Calculated properties

Cs₄Li₃NaSe₄ in I4̄2m, #121; PET-OMAD-S+D3(BJ) (machine-learned potential); Voigt–Reuss–Hill shear modulus 14.08 GPa; modulus of elasticity (Hill average) 35.58 GPa; Γ-point frequency of the computational cell's topmost phonon branch 343.3 cm⁻¹; enthalpy of mixing ΔH_mix from the P4/nmm end members CsNaSe and CsLiSe 11.55 meV/atom; ν_VRH 0.264; aggregate compressional wave velocity VP 3.104 km s⁻¹
Al₂NbTi₂W in I4mm, #107; r2SCAN meta-GGA; electronic density of states near the Fermi level (within about 0.4 eV) 0.649 states/eV per atom; Γ-point frequency of the computational cell's topmost phonon branch 343.8 cm⁻¹; enthalpy of mixing ΔH_mix from the P4/mmm end members Ti₃WAl₂ and Nb₃WAl₂ -4.864 meV/atom